Computed values

crystal	space group	system	functional	remark	result
stack of α-In2Se3 (fourfold side down), α-In2Se3 (fourfold side up) and α-In2Se3 (fourfold side down) (bottom to top) in AbBcA BcAaB AbBcA stacking	-	stacking notation starts at the bottom, capitals mark anions	r²SCAN+rVV10	not checked against measurements	a (fixed at the monolayer value) 4.028 Å; magnitude of the electrostatic potential step across a lone α-In2Se3 layer on this lattice 1.364 V; interlayer binding energy per unit area per interface 15.70 meV/Å²; electrostatic potential jump from the vacuum below to the vacuum above -1365.6 mV; P_2D (out of plane, positive upward) -12.091 pC/m
TiN (100), bare	-	reaction [C2H3O2]* + WF6 → F* + [C2H3O2]WF5* at a full inhibitor layer of acetic acid (bound by AcOH → C2H3O2* + ½ H2; 5.6 per nm²), simulation cell cross-section 1.78 nm²	optB88-vdW//r²SCAN+rVV10	not checked against measurements	E(adsorbed products) − E(separated reactants) -0.64 eV
2D MoS2 (one monolayer thick) after uptake of 5.7 O atoms per nm²	-	reaction 1/2 O2(g) → O(surface), 1.40 nm^2 surface supercell	HSE06//r²SCAN+rVV10	not checked against measurements; a rebuilt layer, which a real surface needn't reach	average reaction energy from zero to this coverage -0.76 eV; average ΔE of reaction over the coverage range from 2.9 per nm² to the present coverage -1.22 eV
indium gallium zinc oxide	P2/m	N–vacancy complex (NO–VO), Ga and Zn ordered in rows, charge 0, spin 1/2, on the O site with 2 Ga and 2 Zn at a mean 1.99 Å and the O site with 2 Ga and 2 Zn at a mean 2.03 Å, about C1 symmetry, nucleus: N with 2 Ga at 1.86 to 1.92 Å and 2 Zn at 1.98 to 2.00 Å, part of the defect, 3.77 Å from the atom with the most spin	r²SCAN on HSE06 geometries	this charge is never the stable one; in a test radical the isotropic part was over 25% off the all-electron value	a_iso(¹⁴N) 20.0 MHz; axial part b of the ¹⁴N hyperfine interaction (A∥ = a_iso + 2b) 3.06 MHz
α-Al2O3	R-3c	interstitial Al, charge -2, spin 1/2, about C3 symmetry, nucleus: O with 4 Al at 1.85 to 1.94 Å, 1.89 Å from the atom with the most spin, mean of 3 alike	DD-PBE0 on HSE06 geometries	the state is in doubt	isotropic hyperfine parameter a for ¹⁷O -49.3 MHz; ¹⁷O axial hyperfine parameter b with A∥ = a + 2b -7.31 MHz; ¹⁷O quadrupolar coupling constant CQ -2.37 MHz; ∫(ρ↑ − ρ↓) dV over the atom's Voronoi cell 0.054 electrons
gaseous tBuBr	-	name: tert-butyl bromide	binary-encounter-Bethe (BEB) theory on Hartree-Fock orbitals with an ωB97M-V threshold	not checked against measurements	total electron-impact ionization cross section Q_ion(10 eV) 0.0462 Å²; total electron-impact ionization cross section Q_ion(12 eV) 0.759 Å²; total electron-impact ionization cross section Q_ion(15 eV) 2.22 Å²; total electron-impact ionization cross section Q_ion(20 eV) 5.52 Å²; total electron-impact ionization cross section Q_ion(30 eV) 10.3 Å²; total electron-impact ionization cross section Q_ion(50 eV) 14.1 Å²
Ta(CH3O)3(NH) adsorbed on N-terminated ε-TaN(10-11)	-	-	rev-vdW-DF2	-	nearest-neighbour Ta_ads–N_surf distance 2.14 Å; minimum Ta-Ta bond length between adsorbate and surface 2.86 Å; nearest-neighbour O_ads–Ta_surf distance 2.07 Å; nearest-neighbour N_ads–Ta_surf distance 2.15 Å; max. Ta-O bond length (adsorbate) 2.13 Å; max. C-O bond length (adsorbate) 1.44 Å
CoSi2	Fm-3m	free-standing 1.63 nm diameter [110] nanowire, 63 atoms per repeat, as Co21Si42	RPBE on rescaled r²SCAN geometries	-	electronic density of states at the Fermi energy, N(EF) 0.433 states/(eV atom)
bare Cu(111) versus amorphous SiO2 with 4.1 OH per nm²	-	initial uptake of (diisopropylamino)silane after the inhibitor butanethiol (100 Pa; a full layer wherever it stays), precursor at 10 Pa	transition-state theory on rev-vdW-DF2//r²SCAN+rVV10 (no better than guessing on published processes)	this method missed its lab check on sticking probabilities; first steps on ideal surfaces, not a film's selectivity; one patch of a glass that a learned potential made; the reference surface relaxed to a lower form; the slab has a lower form; this approach missed its lab check on selectivity; uptake on Cu(111) is rough	log10 of the relative uptake rate on Cu(111) versus SiO2 at 150 °C -42.2; log10 of the relative uptake rate on Cu(111) versus SiO2 at 250 °C -34.3
CH3O/RuSi(110) (CsCl-type, Ru/Si-terminated)	-	-	rev-vdW-DF2	-	net Bader charge of the adsorbate -0.81 e; work-function difference between the surface with and without the adsorbate, one adsorbate per 0.97 nm² -0.21 eV; highest adsorbate normal-mode frequency (harmonic approximation) 3019 1/cm
gas-phase ion-pair formation e⁻ + SnCl(OMe) → SnCl⁺ + OCH3⁻ + e⁻	-	-	CCSD(T)//ωB97X-D3(BJ)	not checked against measurements	thermodynamic threshold energy at 0 K 9.15 eV
reaction Ru(acac)2(CO)2* + H* → Ru(acac)(CO)2* + Hacac* on Ru(0001) precovered with 5.0 H per nm²	-	1.59 nm² cell, Hacac: acetylacetone (enol), acac: acetylacetonate	harmonic transition-state theory on rev-vdW-DF2	this method missed its lab check on clean surfaces' barriers; the search may have missed a lower arrangement of the layer; only an estimate, as no saddle converged; may be too fast, as any rise to the separated fragments isn't counted	log10 of the forward rate constant in site⁻¹ s⁻¹ at 200 °C and unit coverages 0.1; log10 of the forward rate constant in site⁻¹ s⁻¹ at 300 °C and unit coverages 2.6; log10 of the forward rate constant in site⁻¹ s⁻¹ at 400 °C and unit coverages 4.3